Simulation summary

At the MACE-MPA-0 (machine-learned potential) level, Pb4SnS3Se2 (I4/mmm) shows a heat of formation of -0.5 eV/atom.